Simulation summary

In1 Ni2 Sb1 Ti2 in R3m; r2SCAN; crystallographic density Dx 7.22 g/cm³; cohesive energy (E_coh) 4.42 eV/atom; electronic density of states at the Fermi level N(EF) 0.301 per eV per atom
AgVP2S6 in P2/c; r2SCAN+rVV10; crystallographic density Dx 3.35 g/cm³; energy relative to competing phases -18 meV per atom; cohesive energy (E_coh) 3.90 eV/atom
BAsH2 in P3m1; r2SCAN; crystallographic density Dx 2.82 g/cm³; cohesive energy (E_coh) 3.50 eV/atom
In1 La1 Pt2 in P6_3/mmc; r2SCAN; crystallographic density Dx 12.13 g/cm³; energy relative to competing phases 4 meV per atom; cohesive energy (E_coh) 5.45 eV/atom; electronic density of states at the Fermi level N(EF) 0.49 per eV per atom
Fe8 H1 in I-4m2; r2SCAN; crystallographic density Dx 7.73 g/cm³; energy relative to competing phases 10 meV per atom; cohesive energy (E_coh) 4.40 eV/atom; electronic density of states at the Fermi level N(EF) 0.65 per eV per atom
tetragonal WB; r2SCAN; crystallographic density Dx 15.63 g/cm³; energy relative to competing phases -79 meV per atom; cohesive energy (E_coh) 7.46 eV/atom; electronic density of states at the Fermi level N(EF) 0.28 per eV per atom [measured: density 16 g/cm³ (tetragonal, X-ray density), cohesive energy 7.73 eV per atom (tetragonal, atomization energy from thermochemical data at 298 K)]
B1 Hf3 Sn3 Zr2 in P6_3/mcm; r2SCAN; crystallographic density Dx 9.99 g/cm³; energy relative to competing phases 1 meV per atom; cohesive energy (E_coh) 5.81 eV/atom; electronic density of states at the Fermi level N(EF) 0.55 per eV per atom
BiMnTe2I in R3m; r2SCAN+rVV10; crystallographic density Dx 6.55 g/cm³; energy relative to competing phases 18 meV per atom; cohesive energy (E_coh) 2.96 eV/atom